Computed values

1. selenium dioxide (space group P4<sub>1</sub>2<sub>1</sub>2): G0W0@r²SCAN (with r²SCAN's spin-orbit coupling added) theoretical direct QP gap (G₀W₀+SOC) 4.32 eV, lowest direct bandgap relative to the fundamental bandgap (one-shot GW with spin-orbit interaction) 0.00 eV
2. AlInSbAs (space group R3m): G0W0@r²SCAN (with r²SCAN's spin-orbit coupling added) theoretical direct QP gap (G₀W₀+SOC) 0.69 eV, lowest direct bandgap relative to the fundamental bandgap (one-shot GW with spin-orbit interaction) 0.00 eV